Computed values

Task: estimate the r2SCAN+rVV10 result for an ultrathin sheet of monoclinic CrTe2I (C2/m) (1L).
Answer: E_vac − E_CBM 4.43 eV

Q: What does SevenNet-l3i5 (machine-learned potential) give for a Sb_{Te} center (site 1 of 4) in trigonal HfTiSe2Te2 (P3m1) (substituted fraction x = 1/12) (remark: doubtful: it includes the strain energy of another functional's geometry)?
A: The substitution energy is 1.05 eV.

Q: What does DFT-r2SCAN give for a Te_{Bi} center in rhombohedral RbInBiH (R3m) (substituted fraction x = 1/8)?
A: The lattice constant a is 4.766 Å, the c-axis length is 20.05 Å, the mean dopant–neighbour distance over the 3 closest atoms is 2.968 Å and the relative change in mean atomic volume is 1.368 %.

Q: What does MACE-MPA-0+D3(BJ) (machine-learned potential) give for a monoclinic BaInTaO5(110) slab (C2/c) (11.0 Å thick film)?
A: The γ_surf is 0.97 J/m².